At the r²SCAN level, Mn7Fe [Im-3m] shows a B0 of 92 GPa.